At the r2SCAN+rVV10 level, the reaction Si-H* + GaEt3 → Si-GaEt2* + C2H6 (ligand exchange on a hydrogen-ended surface) on Si(100)-(2×1):H (one H per dimer atom) (periodic cell with a 1.18 nm² cross section) (remark: its k-points omit Γ, so the gap may be too wide) shows a vacuum-aligned lowest empty level of the slab after reaction and purge of any gaseous product of -3.26 eV.
At the r2SCAN+rVV10 level, a vacancy at a S site in free-standing monolayer puckered SnS shows a preferred charge state when the Fermi level lies at the middle of the band gap of 0.00 e.
According to r2SCAN meta-GGA, $\mathrm{Li_{i}}$ in monoclinic HfO$_2$ (q = +1, point group C1) has an average distance between the defect Li atom and 2 neighboring O atoms of 1.839 Å and a net integrated spin magnetization of 0 Bohr magnetons.
At the r2SCAN on r2SCAN+rVV10 geometries level, intact adsorbed Si2H6 on bare a-InGaZnO$_4$ (0.86 nm⁻² coverage) (remark: one small patch, and a learned potential made the glass; at best metastable, as a reacted form is lower) shows a ΔVL on adsorption with respect to the adsorbate-free substrate of -0.29 eV.
At the HSE06 hybrid DFT level, Cd on Si's site in beta-Si3N4 (space group P63/m) (in its lowest form at each charge) (remark: not checked against measurements) shows a relaxation volume ΔV$_{rel}$ of the -2 charge state, Fermi energy at the valence band edge of 16.1 Å^3, a trace of the relaxation volume tensor for q = -2, E$_F$ at the CBM of 11.6 Å^3, a strain derivative of the defect formation energy, dE_f/dε, for biaxial tension in the (001) plane, q = -2, E$_F$ at the VBM of -362 meV/%, a minimum ∂E$_{form}$/∂ε over orientations, uniaxial tension along [100] with lateral relaxation, charge state -2, Fermi level at E$_v$ of -150 meV/% and a maximum strain derivative of the defect formation energy over orientations, uniaxial tension along [100], charge state -2, Fermi level at the VBM of -45 meV/%.
At the LAK level, Hf$_3$Cu$_4$Si$_4$ (space group Immm, No. 71) (relaxed using the r2SCAN functional, a the shortest axis and c the longest) shows a ρ₀λ product along a (constant mean free path approximation) of 22.3 ×10⁻¹⁶ Ω m², a resistivity–mean free path product for transport along b, constant-λ approximation of 13.3 ×10⁻¹⁶ Ω m², a resistivity–mean free path product for transport along c, constant-λ approximation of 19.8 ×10⁻¹⁶ Ω m² and a resistivity × mean free path (constant MFP, based on direction-averaged conductivity) of 17.6 ×10⁻¹⁶ Ω m².
At the RPBE//rev-vdW-DF2 level, C$_2$H$_2$* dissociation to 2 CH* on Rh(111) pre-covered with 23.8 B atoms/nm² (simulation cell of 1.01 nm² in the surface plane) (remark: not checked against measurements; the surface itself rearranges; the layer rearranges into a lower form than its reference; the layer has a lower arrangement that the search missed) shows a surface reaction energy ΔE, each adsorbate in its own cell of -0.15 eV.
According to r2SCAN-D4//ωB97X-D3(BJ), the product complex of the gas-phase protolysis NiCp2 + CH3OH → Ni(CH3O)Cp + CpH (triplet) (remark: not checked against measurements) has an enthalpy relative to the separated reactants at 298 K of 53.9 kJ mol⁻¹.
At the r2SCAN meta-GGA level, an O atom (bonded to 1 In and 3 Zn; 3.63 Å from the defect) at an O vacancy (charge +2; the missing O was bonded to 1 In, 1 Ga and 1 Zn; nearest metals In at 2.3 Å, Zn at 2.5 Å, Ga at 2.7 Å, In at 3.4 Å and In at 3.5 Å) in amorphous multicomponent oxide with In, Ga and Zn cations in a mole ratio of 1:1:4 (remark: not checked against measurements; a learned potential made the glass; without the cell's charged background, about 0.2 eV higher per unit of positive charge; with the core hole its sign may differ) shows an initial-state oxygen 1s core-electron binding energy minus its mean value in the film without defects of 0.04 eV and an initial-state ΔBE(O 1s) vs. the same atom without the defect of 0.05 eV.
At the RPBE level, a lone Ru adatom on Ru(0001) capped with one pseudomorphic Cu monolayer (remark: not checked against measurements; the adatom is metastable, as it's lower once it enters or rearranges the surface; it may sink or react before it hops; it's partly embedded in the top layer; the added element's arrangement is assumed) shows a minimum activation energy for surface diffusion by hopping of 0.371 eV and an exchange diffusion barrier with a surface atom of 0.078 eV.
According to r2SCAN+rVV10, the band of the C-H stretch of CH3 bonded to N (the 3rd highest in wavenumber of 3 such; 2 modes per cell) at the reacting site after the step N-H* + Hf(NEtMe)4 → N-Hf(NEtMe)3* + HNEtMe on AlN(10-10), with one NH2 on each top Al and one H on each top N (0.9 nm² cell) (remark: not checked against measurements; noisy force constants; the product may have lower forms) has an infrared intensity I$_⊥$ (per cell, field perpendicular to the surface plane) of 2.6 km/mol.
At the transition-state theory with Eckart tunneling on PW6B95-D3(BJ)//ωB97X-D3(BJ) level, the ligand redistribution VOCl$_3$(g) + Si$_2$H$_6$(g) → VH(O)Cl$_2$(g) + SiH$_3$SiH$_2$Cl(g) (remark: not checked against measurements) shows a log10 k$_{HPL}$ at 100 °C (k in cm³/molecule/s) of -27.2, a log10 k$_{HPL}$ at 200 °C (k in cm³/molecule/s) of -24.5, a log10 k$_{HPL}$ at 300 °C (k in cm³/molecule/s) of -22.7 and a log10 k$_{HPL}$ at 400 °C (k in cm³/molecule/s) of -21.4.
At the r2SCAN+rVV10 level, an MFM capacitor at V = 0 (film: Pca21 Hf$_{0.5}$Zr$_{0.5}$O$_2$ (001), both electrodes: Ir (110)) (film thickness 8 cation planes, chemically ordered alloy, face-centered cubic iridium strained in-plane to match the film, atomically sharp interfaces, single-domain state, P measured from cubic fluorite) (remark: not checked against measurements) shows a zero-field P$_z$ of the mid-film structure (cubic fluorite reference) of 58.0 μC/cm2, an electric displacement field at the center of the film of 58.3 μC/cm2, an out-of-plane strain ε$_{zz}$ in the middle of the film (vs. bulk at the same in-plane lattice constants) of -0.3 % and a bulk value of the average out-of-plane cation–anion polar shift of 0.29 Å.
At the r2SCAN-D4//ωB97X-D3(BJ) level, the reactant complex of the gas-phase ligand exchange Pt(MeCp)(CH3)3 + AlH3 → PtH(MeCp)(CH3)2 + AlH2(CH3) (singlet state) (remark: not checked against measurements) shows an enthalpy relative to the separated reactants at 298 K of -91.3 kJ mol⁻¹.
At the r2SCAN meta-GGA level, a Zn atom (bonded to 5 O; 3.85 Å from the defect) at an O vacancy holding one H (charge +1; as H on metal; the missing O was bonded to 1 In and 3 Zn; nearest metals Zn at 1.9 Å, In at 1.9 Å, Zn at 2.1 Å, Zn at 2.6 Å and Zn at 3.3 Å) in In-Zn-O in the amorphous phase (In:Zn at. ratio 1:1) (remark: such values missed their lab check; a learned potential made the glass) shows a ⁶⁷Zn NQCC (C_Q) of -18.2 MHz and a quadrupolar asymmetry parameter η$_Q$ of 0.87.
According to r2SCAN+rVV10, the reaction Zr-O + HCl → Zr-Cl + H-O of one molecule with one Zr-O bond in amorphous ZrO2 (at one 2.05 Å bond picked as typical, with the attacked Zr bonded to 7 O, and the leaving O to 3 Zr at angles of 98° and 140° to the bond) (remark: a learned potential made the glass; the molecule falls apart with no barrier; the attacked bond doesn't fully break) has a computed E$_g$(Γ) of the product cell of 3.61 eV.
At the r2SCAN + harmonic transition-state theory level, a Si dangling bond (backed by three N) near the interface of Si3N4 on the polar faces of Al0.25Ga0.75N (1.0 Å into the amorphous Si3N4 from interface 2, the N face, (000-1), of Al0.25Ga0.75N against Si3N4, total charge 0, reaction: Si• + H2O → Si-OH + H) (remark: one path at one site in one model; the released atom ends up bonded, not free; only H's modes are counted; no tunnelling; not checked against measurements) shows a forward H/D kinetic isotope effect at 125 °C of 4.5, a forward H/D kinetic isotope effect at 400 °C of 2.6, a reverse H/D kinetic isotope effect at 125 °C of 2.3 and a reverse H/D kinetic isotope effect at 400 °C of 1.7.
At the PBE0-D3(BJ)//ωB97X-D3(BJ) level, the electron-attachment-induced cleavage of vapor-phase ReF$_5$ into neutral ReF$_4$ and the atomic fluorine anion (remark: not checked against measurements) shows a thermodynamic threshold (T = 0 K) of 0.76 eV.
At the scalar-relativistic Hartree-Fock level, a pair of neutral S and Cd atoms in vacuum (lowest electronic state found, head-on collision, vs. center-of-mass energy) (remark: not checked against measurements) shows a turning-point distance for a collision energy of 1 eV of 2.018 Å, a turning-point distance for a collision energy of 3 eV of 1.844 Å, a turning-point distance for a collision energy of 10 eV of 1.589 Å, a turning-point distance for a collision energy of 30 eV of 1.323 Å, a turning-point distance for a collision energy of 100 eV of 1.030 Å and a turning-point distance for a collision energy of 300 eV of 0.801 Å.
According to HSE06 on r2SCAN+rVV10 geometries, monoclinic (P21/c) Hf0.5Zr0.5O2 with Al on 6.25% of the cation sites, Si on 3.12% of the cation sites and compensating vacancies on 1.56% of the O sites (stress-free, one quasi-random Zr15Hf14Al2SiO63 cell) (remark: not checked against measurements; the polar phase is strongly distorted) has a ΔE$_{HOMO}$ relative to the polar Pca2_1 phase, aligned at the anions of 0.08 eV and a CBO with respect to the polar Pca21 phase, aligned at the anions of 0.29 eV.
According to HSE06 hybrid DFT, Sb substituting for P in free-standing puckered monolayer black phosphorus has a preferred charge state when the Fermi level lies at the middle of the band gap of 0.00 e and a lone stable charge state of 0.00 e.
According to PBEsol on rescaled r2SCAN geometries, a suspended (110)-oriented film, 0.61 nm in thickness, of NiAl (space group Pm-3m, No. 221) (slab of 3 atomic layers, ordered N adlayer (8.6 atoms/nm²) on the top surface, 300 K, transport along [1-10]) (remark: not checked against measurements) has a G$_{ball}$/W of 3.86 G₀/nm, a ballistic Landauer conductance per cross-sectional area G/A of 0.493 ×10¹⁵ S/m², a bulk-normalized ballistic conductance per area of 0.478, an electrical conductivity normalized to the bulk value for the same constant relaxation time of 0.192 and a ballistic conductance ratio G/G$_{clean}$ (same crystallographic direction) of 0.558.
According to r2SCAN+rVV10, 6-atom Cu cluster supported on α-cristobalite SiO$_2$(101) with a single-silanol density of 4.9 nm⁻² (most stable of the structures adsorbed flat) (remark: the flat form isn't level) has a closest Cu···Cu contact within the cluster of 2.29 Å, a d$_{min}$ to surface O of 2.03 Å, a total Bader charge of the cluster of 0.12 e, a total Hirshfeld spin moment of the cluster of 0.0 Bohr magnetons and a cluster/support interaction energy with the isolated cluster kept at its adsorbed geometry (positive for attraction) of 2.03 eV.
According to scalar-relativistic r2SCAN, a pair of neutral Ne and In atoms in vacuum (lowest electronic state found, head-on collision, vs. center-of-mass energy) (remark: not checked against measurements) has a turning-point distance for a collision energy of 1 eV of 2.064 Å, a turning-point distance for a collision energy of 3 eV of 1.776 Å, a turning-point distance for a collision energy of 10 eV of 1.483 Å, a turning-point distance for a collision energy of 30 eV of 1.236 Å, a turning-point distance for a collision energy of 100 eV of 0.971 Å and a turning-point distance for a collision energy of 300 eV of 0.719 Å.